Simulation summary

We ran SCAN on intermetallic NiAgAl<sub>2</sub> in Fm-3m, #225 and found that its formation energy is -0.38 eV per atom.

When copper palladium iron fluoride (CuPdFeF6) in P4_2nm is calculated with PBE+U, the formation energy is -1.93 eV per atom.

When CHfNTi in R3m, #160 is calculated with MS-PBEl, the formation energy is -1.33 eV per atom.

When BaAg2SiS3Se in P1 is calculated with PBEsol, the formation energy is -0.88 eV per atom.

When EuCa2Ga4 in Immm is calculated with PBEsol, the formation energy is -0.53 eV per atom.

When Ba2IrPtS6 in Fm-3m is calculated with r²SCAN, the formation energy is -0.85 eV per atom.

We ran SOGGA on Al<sub>2</sub>Co<sub>2</sub>FeHfIr<sub>2</sub> in P-4m2, #115 (remark: doubtful: it includes the strain energy of another functional's geometry) and found that its formation energy is -0.57 eV per atom.

When Ni3Al5 in C2/m is calculated with PBEsol, the formation energy is -0.43 eV per atom.

When the lanthanum oxide La<sub>4</sub>O<sub>3</sub> in I4/mmm, #139 is calculated with OFR2, the formation energy is -2.53 eV per atom.

We ran SevenNet-l3i5 (machine-learned potential) on CaGaAsO in P63mc and found that its formation energy is -1.56 eV per atom.

We ran PBEsol on the lithium niobium oxide Li<sub>3</sub>NbO<sub>4</sub> in P2/c, #13 and found that its formation energy is -2.52 eV per atom.

We ran SevenNet-0 (machine-learned potential) on the potassium neodymium selenide KNdSe<sub>2</sub> in R-3m, #166 (remark: not the ground state) and found that its formation energy is -1.77 eV per atom.

We ran PBEsol on Al<sub>6</sub>AsN<sub>5</sub> in R3, #146 and found that its formation energy is -1.10 eV per atom.

We ran PBEsol+D3 on Al<sub>2</sub>SeTe in P3m1, #156 and found that its formation energy is -0.44 eV per atom.

We ran r²SCAN on the niobium iridium germanide Nb<sub>2</sub>IrGe<sub>2</sub> in P4/mbm, #127 and found that its formation energy is -0.39 eV per atom.

We ran LDA on the indium mercury telluride In<sub>4</sub>HgTe<sub>3</sub> in P2/c, #13 (remark: doubtful: it includes the strain energy of another functional's geometry) and found that its formation energy is -0.27 eV per atom.

We ran HSE06+D3(BJ) on Lu<sub>2</sub>O<sub>5</sub>Se in Aem2, #39 and found that its formation energy is -2.66 eV per atom.

When Mn3Co5Ni2 in P3m1 is calculated with PBEsol (remark: doubtful), the formation energy is 0.01 eV per atom.

We ran SevenNet-0 (machine-learned potential) on InO<sub>8</sub>P<sub>2</sub>Sb in C2/m, #12 and found that its formation energy is -1.82 eV per atom.

When the calcium lanthanum indium silicide Ca<sub>2</sub>LaInSi in I4mm, #107 is calculated with HSE06 (remark: doubtful: it includes the strain energy of another functional's geometry), the formation energy is -0.39 eV per atom.

We ran BEEF-vdW on FeNi4Zn3 in P4/mmm and found that its formation energy is -0.19 eV per atom.

When SbSc<sub>2</sub>Te in R-3m, #166 is calculated with GAM, the formation energy is -0.50 eV per atom.

When HgPb3S3Se in Pmmm is calculated with PBEsol, the formation energy is -0.39 eV per atom.

When C<sub>6</sub>CrSi<sub>4</sub>W in P3m1, #156 is calculated with vdW-DF2 (remark: doubtful: it includes the strain energy of another functional's geometry), the formation energy is 0.05 eV per atom.